Task: estimate the PBE0-D3(BJ)/SMD//B3LYP-D4 result for the aqueous cleavage of the Si-N bond of Si(NH2)3-NHSiF3 (a cluster model of silicon nitride) by HF with H3O⁺ (3 further explicit waters, etchant at 1 mol/L, its parts already together, associative path) (remark: this method missed its lab check; no saddle was found, so a constrained structure stands in for it).
Answer: Gibbs energy change at 25 °C on going from the separated reactants to transition state 1 (Si-F formation accompanied by 2 H transfers) -14.9 kJ/mol

Task: estimate the PBE0-D3(BJ)/SMD//B3LYP-D4 result for the wet-etch step in which aqueous NH₂OH, reacting through its O, breaks the Hf-O bond of Hf(OH)₃-OHf(OH)₃ (cluster model for HfO₂) (3 added explicit waters, c(etchant) = 1 mol/L, via initial addition of the new group to the metal) (remark: this method missed its lab check; includes the metal's uptake of water; the metal may hold too few waters; forms with a further bridge, which can be much lower, were left out).
Answer: G_rel of the 1st TS (forming Hf–O bond, 25 °C, zero at separated reactants) -50.0 kJ/mol, G_rel of the intermediate after coordination of a new non-water ligand to the metal and before bond cleavage (25 °C, reference: separated reactants) -91.2 kJ/mol, Gibbs free energy change ΔG on going from the separated reactants to the second TS (Hf–O scission) at 25 °C -44.4 kJ/mol and free energy of the product complex with respect to the isolated reactants at 25 °C -63.2 kJ/mol

Q: What does ωB97M-V/C-PCM//B3LYP-D4 give for the aqueous cleavage of the In-O bond of In(OH)2(H2O)-OIn(OH)2(H2O) (a cluster model of In2O3) by NH3 (3 further explicit waters, etchant at 1 mol/L, a path on which the metal first binds the new group) (remark: this method missed its lab check; includes the metal's uptake of water; the metal may hold too few waters; forms with a further bridge, which can be much lower, were left out)?
A: The G_rel of the 1st TS (forming In–N bond, 25 °C, zero at separated reactants) is -46.7 kJ/mol.

Q: What does r2SCAN-D4/SMD//B3LYP-D4 give for the aqueous cleavage of the Ti-N bond of TiF3-NH2 (a cluster model of the oxidised surface of a nitride of Ti) by H2O2 (keeping its O-O bond) (3 further explicit waters, etchant at 1 mol/L, a path on which the metal first binds the new group) (remark: this method missed its lab check; no saddle was found, so a constrained structure stands in for it; includes the metal's uptake of water; the metal may hold too few waters)?
A: The G_rel of the 1st TS (forming Ti–O bond, 25 °C, zero at separated reactants) is -79.3 kJ/mol.

Q: What does r2SCAN-D4/SMD//B3LYP-D4 give for the aqueous cleavage of the Si-Si bond of Si(OH)3-SiH2PH2 (a cluster model of phosphorus-doped silicon) by water (associative mechanism, in pure water, 3 extra water molecules treated explicitly) (remark: this method missed its lab check; in ωB97M-V/SMD it lies below a neighboring minimum, so is no barrier from that side)?
A: The G_rel of the 1st TS (forming Si–O bond, 25 °C, zero at separated reactants) is 55.4 kJ/mol and the free energy at 25 °C of the third activated complex (2 hydrogen transfers) with the separated reactants taken as zero is 50.0 kJ/mol.

Q: What does ωB97M-V/C-PCM//B3LYP-D4 give for Si–Ge bond cleavage in SiHF₂-GeH₃ (a cluster model of SiGe) by HF₂⁻ in aqueous solution (plus 3 explicit H2O, etchant conc. 1 M, proceeding associatively) (remark: this method missed its lab check)?
A: The G_rel of the 1st TS (forming Si–F bond, 25 °C, zero at separated reactants) is 22.3 kJ/mol.

Q: What does ωB97M-V/SMD//B3LYP-D4 give for the cleavage of the V–O bond by H₃PO₄ in water for the VO(OH)₂-OVO(OH)₂ cluster model of V₂O₅ (3 added explicit waters, c(etchant) = 1 mol/L, via initial addition of the new group to the metal) (remark: this method missed its lab check; in ωB97M-V/SMD it lies below a neighboring minimum, so is no barrier from that side; includes the metal's uptake of water; the metal may hold too few waters; forms with a further bridge, which can be much lower, were left out)?
A: The G_rel of the 1st TS (forming V–O bond, 25 °C, zero at separated reactants) is 34.7 kJ/mol.

Q: What does ωB97M-V/C-PCM//B3LYP-D4 give for OH⁻-mediated Si–Si scission of SiF₃-Si(GeH₃)₃ (a cluster representing SiGe) in aqueous medium (plus 3 explicit H2O, etchant conc. 1 M, proceeding associatively) (remark: this method missed its lab check)?
A: The Gibbs energy change at 25 °C on going from the separated reactants to transition state 1 (Si-O formation accompanied by 2 H transfers) is 39.7 kJ/mol, the Gibbs free energy at 25 °C of adduct intermediate Int1 referenced to the infinitely separated reactants is -78.0 kJ/mol, the Gibbs free energy of TS2 (Si–O bond formation) relative to the separated reactants at 25 °C is -52.0 kJ/mol, the G(INT2, adduct) − G(separated reactants) at 25 °C is -47.4 kJ/mol, the relative Gibbs energy of transition state 3 (separated reactants = 0), Si–Si bond cleavage, 25 °C is -28.3 kJ/mol and the free energy of the third intermediate, with the bond cleaved and a new group attached to the centre, with respect to the isolated reactants at 25 °C is -60.1 kJ/mol.

Q: What does ωB97M-V/C-PCM//B3LYP-D4 give for OH⁻-induced rupture of the Si–C bond of SiF₃-CH₂CH₂SiH₃ (a molecular model of SiC or SiCO) in aqueous media (plus 3 explicit H2O, etchant conc. 1 M, proceeding associatively) (remark: this method missed its lab check; no saddle was found, so a constrained structure stands in for it)?
A: The Gibbs free energy of the first transition state (Si-O bond formation and H transfer) relative to the separated reactants at 25 °C is 40.9 kJ/mol.

Q: What does r2SCAN-D4/SMD//B3LYP-D4 give for the aqueous oxidation of the Si-H bond of SiH-H on an edge of a ten-atom cage cut from silicon and capped with H, as on a (100) face (a cluster model of silicon) by ClO⁻ (reactants plus 3 explicit H2O, etchant conc. 1 M, multistep oxidative route) (remark: this method missed its lab check; in ωB97M-V/SMD it lies below a neighboring minimum, so is no barrier from that side)?
A: The G_rel of the 1st TS (forming Si–O bond, 25 °C, zero at separated reactants) is 44.3 kJ/mol.

Q: What does r2SCAN-D4/SMD//B3LYP-D4 give for aqueous Ge–O bond hydrolysis in the SiGe oxide cluster model Ge(OH)F₂-OSiH₃ (associative mechanism, in pure water, 3 extra water molecules treated explicitly) (remark: this method missed its lab check; no saddle was found, so a constrained structure stands in for it; in ωB97M-V/SMD it lies below a neighboring minimum, so is no barrier from that side)?
A: The G_rel of the 1st TS (forming Ge–O bond, 25 °C, zero at separated reactants) is 11.6 kJ/mol.

Q: What does PBE0-D3(BJ)/SMD//B3LYP-D4 give for the aqueous cleavage of the Si-Si bond of SiH(OSiH3)(SiH3)-SiH3 (a cluster model of silicon's native oxide) by F⁻ with NH4⁺ (explicit solvation by 3 extra waters, 1 molar etchant in preassociated form, associative channel) (remark: this method missed its lab check; no saddle was found, so a constrained structure stands in for it)?
A: The G_rel of the 1st TS (forming Si–F bond, 25 °C, zero at separated reactants) is 46.0 kJ/mol and the ΔG‡ of TS2 (Si–Si scission, 25 °C) measured from the separated reactants is 81.7 kJ/mol.

Q: What does PBE0-D3(BJ)/SMD//B3LYP-D4 give for Ga–As bond cleavage in Ga(OH)₂(H₂O)-AsH₂ (a cluster model of GaAs) by OH⁻ in aqueous solution (no explicit water beyond the model, etchant concentration 1 mol·L⁻¹, hydrolysis mechanism) (remark: this method missed its lab check; includes the metal's uptake of water; the metal may hold too few waters; with so few waters the separated reactants lie too high, so the etchant seems too reactive)?
A: The ΔG‡ of the first step (concerted Ga–O formation and Ga–As cleavage) measured from the separated reactants at 25 °C is 0.5 kJ/mol.

Q: What does LC-ωPBE-D3(BJ)/SMD//B3LYP-D4 give for the aqueous oxidation of the Si-Si bond of SiF3-SiH2BH3⁻ (a cluster model of boron-doped silicon) by HO2⁻ (reactants plus 3 explicit H2O, etchant conc. 1 M, multistep oxidative route) (remark: this method missed its lab check; no saddle was found, so a constrained structure stands in for it; continuum solvation is poor at so high a charge)?
A: The G_rel of the 1st TS (forming Si–O bond, 25 °C, zero at separated reactants) is 30.7 kJ/mol.

Task: estimate the r2SCAN-D4/SMD//B3LYP-D4 result for hydrolytic cleavage of the silicon–nitrogen bond of the SiCN model compound Si(CH₃)₂(NH₂)-NHSiH₃ by H2O in an aqueous medium (associative mechanism, in pure water, 3 extra water molecules treated explicitly) (remark: this method missed its lab check; no saddle was found, so a constrained structure stands in for it).
Answer: G_rel of the 1st TS (forming Si–O bond, 25 °C, zero at separated reactants) 73.9 kJ/mol

Q: What does PBE0-D3(BJ)/SMD//B3LYP-D4 give for aqueous-phase oxidation of the Ge-Ge bond of Ge(GeH₃)₂(OH)-GeH₃ (Ge cluster model) by H₂O₂ + HF (3 more explicit waters, c(etchant) = 1 mol/L, etchant preassembled, oxidation in multiple steps) (remark: this method missed its lab check; no saddle was found, so a constrained structure stands in for it)?
A: The Gibbs free energy of the first transition state (Ge-O bond formation and H transfer) relative to the separated reactants at 25 °C is 51.8 kJ/mol.

Q: What does PBE0-D3(BJ)/SMD//B3LYP-D4 give for the aqueous-phase Ge–Ge cleavage reaction of Ge(GeH₃)(OH)₂-GeH₃ (a cluster model for Ge) with HF (plus 4 explicit H2O, etchant conc. 1 M, proceeding associatively) (remark: this method missed its lab check; in ωB97M-V/SMD it lies below a neighboring minimum, so is no barrier from that side)?
A: The Gibbs energy change at 25 °C on going from the separated reactants to transition state 1 (Ge-F formation accompanied by 2 H transfers) is 48.1 kJ/mol and the ΔG‡ for H transfer via TS3 measured from the separated reactants at 25 °C is 115.9 kJ/mol.

Task: estimate the DLPNO-CCSD(T)/CBS//B3LYP-D4 plus ωB97M-V/SMD solvation result for the wet-etch reaction in which liquid water breaks the Si-Si bond of silicon modeled as a Si(OH)₃-SiH₂SiH₃ cluster (associative mechanism, in pure water, 3 extra water molecules treated explicitly) (remark: this method missed its lab check; in ωB97M-V/SMD it lies below a neighboring minimum, so is no barrier from that side).
Answer: G_rel of the 1st TS (forming Si–O bond, 25 °C, zero at separated reactants) 55.0 kJ/mol

Task: estimate the ωB97M-V/C-PCM//B3LYP-D4 result for the aqueous cleavage of the Nb-O bond of NbO(OH)2-ONbO(OH)2 (a cluster model of Nb2O5) by HCl (3 further explicit waters, etchant at 1 mol/L, its parts already together, a path on which the metal first binds the new group) (remark: this method missed its lab check; includes the metal's uptake of water; the metal may hold too few waters; forms with a further bridge, which can be much lower, were left out).
Answer: G_rel of the 1st TS (forming Nb–Cl bond, 25 °C, zero at separated reactants) -67.9 kJ/mol, G_rel of the intermediate after coordination of a new non-water ligand to the metal and before bond cleavage (25 °C, reference: separated reactants) -87.2 kJ/mol, Gibbs free energy change ΔG on going from the separated reactants to the second TS (Nb–O scission) at 25 °C -45.4 kJ/mol and free energy of the product complex with respect to the isolated reactants at 25 °C -59.4 kJ/mol

Q: What does PBE0-D3(BJ)/SMD//B3LYP-D4 give for neutral hydrolysis in water of the Si–C linkage in SiF₃–CH₂Cl (cluster model of a low-k film as made or after plasma exposure) (associative mechanism, in pure water, 3 extra water molecules treated explicitly) (remark: this method missed its lab check; no saddle was found, so a constrained structure stands in for it)?
A: The G_rel of the 1st TS (forming Si–O bond, 25 °C, zero at separated reactants) is 22.8 kJ/mol.

Task: estimate the LC-ωPBE-D3(BJ)/SMD//B3LYP-D4 result for the cleavage of the Ge–Si bond by HF in water for the Ge(OH)F₂-SiH₃ cluster model of SiGe (plus 3 explicit H2O, etchant conc. 1 M, proceeding associatively) (remark: this method missed its lab check; in ωB97M-V/SMD it lies below a neighboring minimum, so is no barrier from that side).
Answer: Gibbs free energy of the first transition state (Ge-F bond formation and H transfer) relative to the separated reactants at 25 °C 24.0 kJ/mol

Q: What does LC-ωPBE-D3(BJ)/SMD//B3LYP-D4 give for the aqueous oxidation of the Si-Si bond of SiF-Si across the dimer of a nine-atom cage cut from Si(100) and capped with H (a cluster model of silicon) by HO2⁻ (reactants plus 3 explicit H2O, etchant conc. 1 M, multistep oxidative route) (remark: this method missed its lab check; no saddle was found, so a constrained structure stands in for it)?
A: The G_rel of the 1st TS (forming Si–O bond, 25 °C, zero at separated reactants) is 28.8 kJ/mol.

Task: estimate the ωB97M-V/SMD//B3LYP-D4 result for the aqueous HF etching step breaking the Si-O bond of Si(CH₂CH₂CF₃)(CH₃)₂-OSiH₃ (silylated oxide or low-k film cluster model) (plus 3 explicit H2O, etchant conc. 1 M, proceeding associatively) (remark: this method missed its lab check; in ωB97M-V/SMD it lies below a neighboring minimum, so is no barrier from that side).
Answer: Gibbs energy change at 25 °C on going from the separated reactants to transition state 1 (Si-F formation accompanied by 2 H transfers) 103.1 kJ/mol and free energy of the second transition state (Si–O bond breaking and 2 hydrogen transfers) with respect to the isolated reactants at 25 °C 102.1 kJ/mol

Q: What does ωB97M-V/C-PCM//B3LYP-D4 give for HF₂⁻ attack on SiH(OSiH₃)₂–OSiH₃ (molecular model of HSQ) in water with cleavage of the Si–O bond (plus 3 explicit H2O, etchant conc. 1 M, proceeding associatively) (remark: this method missed its lab check; no saddle was found, so a constrained structure stands in for it)?
A: The G_rel of the 1st TS (forming Si–F bond, 25 °C, zero at separated reactants) is 45.7 kJ/mol.